Simulation summary

* ScSbSe3 (space group P2_1/m), point defect V_Sb, at the chemical potential limit most favorable to the defect: r2SCAN+rVV10 with HSE06 band edges (remark: further charges may be stable) defect formation energy E^f for a mid-gap Fermi level -0.43 eV